Simulation summary

With r²SCAN+D3(BJ), we obtain for BiI (F-43m) a density of states at the Fermi level of 1.268 states/eV per atom and a mean Fermi velocity of 3.587 10⁵ m/s. Calculations on CuAsH4 (Cmmm) (at 4 GPa) with optB86b-vdW yield a density of states at the Fermi level of 0.188 states/eV per atom.